CCrMoN (space group P-6m2), neutral missing Mo atom (VMo), 32-atom cell, μi = μi(pure element) by r²SCAN => formation enthalpy 2.69 eV
Hg6SSe2Te3 (space group P3m1), neutral Hg-on-Se antisite defect (HgSe) (site 2 of 2), 36-atom cell, μi = μi(pure element) by MACE-MPA-0 (machine-learned potential) => formation enthalpy 1.35 eV
CGeSi2 (space group P3m1), neutral missing Si atom (VSi) (site 5 of 6), 36-atom cell, μi = μi(pure element) by LDA (remark: doubtful: it includes the strain energy of another functional's geometry) => formation enthalpy 2.83 eV
ordered Sn0.25Ge0.75 (space group P3m1), neutral missing Sn atom (VSn) (site 2 of 2), 32-atom supercell, Sn-rich conditions by LDA => formation enthalpy 0.27 eV
ilmenite-type LiNbO3, neutral missing Nb atom (VNb), 40-atom cell, μi = μi(pure element) by PBEsol (remark: doubtful: it includes the strain energy of another functional's geometry) => formation enthalpy 16.58 eV
ordered CdS0.4Se0.2Te0.4 (space group Cm), neutral Se-on-Te antisite defect (SeTe) (site 1 of 2), 30-atom cell, μi = μi(pure element) by MACE-MPA-0 (machine-learned potential) => formation enthalpy -0.40 eV
ordered Nb0.5Ta0.5TiSi2 (space group Pmmm), neutral missing Ti atom (VTi) (next to 8 Si and 4 Ta), 32-atom cell, μi = μi(pure element) by SCAN (remark: doubtful: it includes the strain energy of another functional's geometry) => formation enthalpy 2.51 eV
AgInCr4Se8 (silver indium chromium selenide) (space group F-43m), neutral Ag-on-Se antisite defect (AgSe) (next to 3 Cr and 1 In), 28-atom cell, μi = μi(pure element) by PBEsol => formation enthalpy 2.61 eV
IrCo2Ni3Al6 intermetallic (space group I4/mmm), neutral missing Al atom (VAl) (14-fold site), 24-atom cell, μi = μi(pure element) by RPBE (remark: doubtful: it includes the strain energy of another functional's geometry) => formation enthalpy 2.50 eV
MgLa2Ni2 (space group P4/mbm), neutral La vacancy, 30-atom cell, from the pure elements by PW91 (remark: doubtful: it includes the strain energy of another functional's geometry) => formation enthalpy 3.01 eV
ordered Ta0.5Nb0.5Al3 (space group C2/m), neutral missing Al atom (VAl) (next to 8 Al, 3 Nb and 1 Ta), 24-atom cell, μi = μi(pure element) by PBEsol => formation enthalpy 2.81 eV
ordered LiTa0.5Nb0.5O3 (space group R3), neutral Ta-on-Li antisite defect (TaLi) (site 1 of 2), 40-atom cell, μi = μi(pure element) by PBEsol => formation enthalpy 2.87 eV